With PET-OMat-S (machine-learned potential), we obtain for CaIrNiP2 (I-4m2, #119) a Hill shear modulus of 44.11 GPa, a Hill-averaged Young's modulus of 118.0 GPa, a C11 of 200.9 GPa, a C12 of 59.04 GPa, a C13 of 92.74 GPa and a C33 of 203.2 GPa.
Calculations on SrRh2Sn2 (P4/nmm) with PET-OMAD-S (machine-learned potential) yield a Hill shear modulus of 29.64 GPa, a Hill-averaged Young's modulus of 80.84 GPa, a C11 of 132.8 GPa, a C12 of 77.24 GPa, a C13 of 81.68 GPa and a C33 of 145.3 GPa.
With EAM (force field), we obtain for Fe2Pt2Cu3Ni3 (Pm, #6) a Hill shear modulus of 49.07 GPa, a Hill-averaged Young's modulus of 132.7 GPa, an ω_max(Γ) of the simulation cell of 281.2 cm^-1, a mixing energy relative to FePtNi3 and FePtCu3 in the R3m structure of 10.84 meV/atom, a Voigt-Reuss-Hill Poisson ratio ν_VRH of 0.353 and an aggregate compressional wave velocity V_P of 4.228 km/s.
Calculations on K2ScSbTe4 (P2/m, #10) with PET-OMAD-S+D3(BJ) (machine-learned potential) yield a Hill shear modulus of 20.62 GPa, a Hill-averaged Young's modulus of 51.65 GPa, a Voigt-Reuss-Hill Poisson ratio ν_VRH of 0.252, an aggregate compressional wave velocity V_P of 3.520 km/s, a polycrystalline shear wave velocity of 2.026 km/s and a Debye temperature from elastic constants of 212.8 K.
Calculations on Ta4Nb5Rh (P4/mmm, #123) with PET-MAD-S 1.6 (machine-learned potential) yield a Hill shear modulus of 37.77 GPa, a Hill-averaged Young's modulus of 103.9 GPa, a C11 of 179.2 GPa, a C12 of 134.9 GPa, a C13 of 110.3 GPa and a C33 of 182.4 GPa.
With PET-OMAD-S (machine-learned potential), we obtain for CsK5S6 (Amm2) a Hill shear modulus of 9.84 GPa, a Hill-averaged Young's modulus of 25.07 GPa, an ω_max(Γ) of the simulation cell of 473.9 cm^-1, a mixing energy relative to KS and CsS in the P-62m structure of 4.115 meV/atom, a Voigt-Reuss-Hill Poisson ratio ν_VRH of 0.275 and an aggregate compressional wave velocity V_P of 3.687 km/s.
With MACE-MPA-0 (machine-learned potential), we obtain for BaSnBi2 (Cmcm, #63) a Hill shear modulus of 6.86 GPa, a Hill-averaged Young's modulus of 19.22 GPa, a Voigt-Reuss-Hill Poisson ratio ν_VRH of 0.401, an aggregate compressional wave velocity V_P of 2.312 km/s, a polycrystalline shear wave velocity of 0.939 km/s and a Debye temperature from elastic constants of 95.89 K.
With SevenNet-0 (machine-learned potential), we obtain for CaRh2GeP (I4mm, #107) a Hill shear modulus of 25.29 GPa, a Hill-averaged Young's modulus of 70.29 GPa, a C11 of 162.5 GPa, a C12 of 95.68 GPa, a C13 of 83.67 GPa and a C33 of 121.8 GPa.